Within r2SCAN+SOC, MgTiAu₄ (101) [P4/mmm, tetragonal] (t_film = 12.7 Å) is found to have a work function φ of 4.7 eV.